Simulation summary

zinc oxide, substitutional vanadium impurity at the zinc site, charge +1, spin 1, about C3v symmetry, nucleus: V with 4 O at 1.91 to 1.92 Å, part of the defect and with the most spin | r2SCAN on HSE06 geometries (remark: transition-metal guests' couplings missed their lab check; the orbital term is left out, and may be large) | isotropic ⁵¹V hyperfine coupling a: -80.7 MHz | axial ⁵¹V hyperfine coupling b (A∥ = a + 2b): 6.95 MHz
bare Ru(0001) surface, band of the antisymmetric In-C stretch of CH3 bonded to In (one mode per cell) at the reacting site after the step InMe3 → InMe2* + Me*, 1.0 nm² cell | PBEsol (remark: the product may have lower forms) | mean length of the stretching bonds: 2.181 Å
gallium nitride, defect pair of a substitutional beryllium impurity at the gallium site and a substitutional iron impurity at the gallium site, charge 0, spin 3, about C1 symmetry, nucleus: Fe with 4 N at 1.96 to 1.98 Å, part of the defect and with the most spin | HSE06 (remark: a state with opposed spins is lower; not HSE06's ground state) | net spin on the atom (in its Voronoi cell): 4.145 electrons | net s spin on the atom (in its PAW sphere): 0.017 electrons | net p spin on the atom (in its PAW sphere): 0.089 electrons | net d spin on the atom (in its PAW sphere): 3.944 electrons
layered hexagonal (held flat) AlN with Zr on 6.25% of the cation sites and compensating vacancies on 2.08% of the cation sites, clamped to the wurtzite phase's (0001) plane at +3% biaxial strain, one quasi-random Al44Zr3N48 cell | r2SCAN+rVV10 | volume per cation site: 19.53 Å³ | c/a ratio: 1.322 | mean in-plane stress (positive if tensile): -11.3 GPa
the reaction Rh(hfac)(CO)2(g) + 5/2 O2(g) → Rh(s) + 5/2 CF2O(g) + 2 CO2(g) + 5/2 CO(g) + HF(g), hfac: hexafluoroacetylacetonate | ωB97M(2) with measured sublimation enthalpies (remark: the same calculation in ωB97M-V missed its lab check) | reaction enthalpy at 298 K: -9.81 eV
vanadium aluminum carbide (P63/mmc, hexagonal), MAX-phase structure, in tension along [0001], other stresses relaxed | r2SCAN | volume change (at 15% tensile strain): 10.6 % | volume change (at 17.5% tensile strain): 12.8 % | volume change (at 20% tensile strain): 15.1 % | volume change (at 22.5% tensile strain): 17.4 % | volume change (at 25% tensile strain): 19.8 %
monoclinic hafnium oxide, substitutional barium impurity at the hafnium site, charge -1, spin 1/2, about C1 symmetry, nucleus: Hf with 7 O at 1.98 to 2.33 Å, 2.28 Å from the atom with the most spin | PBEsol on HSE06 geometries (remark: this charge is never the stable one) | net spin on the atom (in its Voronoi cell): -0.009 electrons
amorphous InGaZnO_x (In/Ga/Zn molar ratio 1/1/4), O atom (bonded to 4 Zn at 1.95 to 2.01 Å), defect-free, quenched sample 5 | r2SCAN (remark: such values missed their lab check; a learned potential made the glass) | quadrupole coupling C_Q of ¹⁷O: -1.71 MHz | field-gradient asymmetry η: 0.83
rutile GeO2 (P42/mnm), As on Ge's site next to Sb on Ge's site, charge 0, atom: As with 6 O at 1.91 to 2.14 Å, part of the defect | r2SCAN | Bader charge of As (ground state): 1.94 e
zinc selenide, substitutional germanium impurity at the zinc site, neutral, 1e20 defects/cm³ | HSE06 (partly with r2SCAN force constants) + T-matrix and Boltzmann transport (remark: the same calculation in r2SCAN missed its lab check; from a small supercell, whose images affect the defect strongly) | mean phonon-defect scattering rate from the mass change alone (0.5 THz): 0.00024 ns⁻¹ | mean phonon-defect scattering rate from the mass change alone (1 THz): 0.0056 ns⁻¹ | mean phonon-defect scattering rate from the mass change alone (1.5 THz): 0.062 ns⁻¹ | mean phonon-defect scattering rate from the mass change alone (2 THz): 0.49 ns⁻¹ | mean phonon-defect scattering rate from the mass change alone (3 THz): 0.64 ns⁻¹
4H-SiC (P63mc), S on C's site, 4H polytype, charge +1, spin 1/2, on the hexagonal site of C, about Cs symmetry, nucleus: Si with 4 C at 1.87 to 1.89 Å, 3.12 Å from the atom with the most spin, mean of 2 alike | HSE06 | net spin on the atom (in its Voronoi cell): 0.015 electrons | net s spin on the atom (in its PAW sphere): 0.003 electrons | net p spin on the atom (in its PAW sphere): 0.004 electrons | net d spin on the atom (in its PAW sphere): 0.002 electrons
aqueous Sc(OH)2(H2O)-NHSc(OH)2(H2O) + HF + H3O⁺ reaction (Sc–N cleavage, ScN cluster model), 3 further explicit waters, etchant at 1 mol/L, its parts already together, a path on which the metal first binds the new group | LC-ωPBE-D3(BJ)/SMD//B3LYP-D4 (remark: this method missed its lab check; includes the metal's uptake of water; the metal may hold too few waters; forms with a further bridge, which can be much lower, were left out) | Gibbs energy of the first transition state relative to the separated reactants (Sc-F forms, 25 °C): -132.3 kJ/mol | Gibbs energy of the second transition state relative to the separated reactants (Sc-N breaks and H transfer, 25 °C): -144.8 kJ/mol | Gibbs energy of the product complex relative to the separated reactants (25 °C): -260.5 kJ/mol
orthorhombic Hf0.5Zr0.5O2 between TiN(111) electrodes with 5.6 more O per nm², Hf atom (bonded to 5 O at 2.03 to 2.17 Å and 1 F at 2.15 Å; bonded to the added F; 3.0 Å into the orthorhombic Hf0.5Zr0.5O2 from the electrode's outer plane that the polarization points towards) at interstitial F (2.4 Å into the orthorhombic Hf0.5Zr0.5O2 from the electrode's outer plane that the polarization points towards) in a stack | r2SCAN ΔSCF (remark: atoms' shifts narrowly missed their lab check; one small model of the interface; the oxide has a head-to-head domain wall; without the defect, a final state screened by an electron from the metal, up to 1 eV under the poorly screened one; a final state screened by an electron from the metal, up to 1 eV under the poorly screened one; the frozen core made Hf's shifts 21% too large in test molecules) | core-level Hf 4f binding-energy shift (relative to the same atom without the defect): 0.01 eV
(2×1) Si0.5Ge0.5(100) with one hydrogen atom chemisorbed on each atom of the surface dimers, etch step (*Ge)(*Si)(*SiH)GeH + H2O(g) → (*Ge)(*Si)GeH(OH) + *SiH2 (H2O breaking the Ge-Si dimer bond), at the Ge that starts bonded to H at 1.54, Si at 2.40, Si at 2.46 and Ge at 2.44 Å, whose 2.46 Å bond breaks, 1.22 nm² cell | r2SCAN+rVV10 (remark: not checked against measurements; one random arrangement of the alloy) | adsorption energy before reaction (negative if bound): -0.26 eV | reaction energy (from the separated reactants to the product): -0.08 eV
interstitial H in amorphous In-Sn oxide (In:Sn = 9:1), mean over O sites bonded to 2 In + 1 Sn | r2SCAN (remark: a learned potential made the glass; not checked against measurements) | energy relative to the average O site (charge +1): -0.10 eV
threefold-coordinated Ga atom with one dangling bond and three N neighbours, near the interface between SiO2 and the polar faces of GaN, 0.7 Å into the GaN from interface 1, the Ga face, (0001), of GaN against SiO2, total charge 0, reaction: among the atoms of Ga• + H2S, a step that breaks Ga-O, Ga-O and S-H and forms Ga-H and Ga-S | HISS (remark: one path at one site in one model; not checked against measurements) | reaction energy (final less initial state): -1.31 eV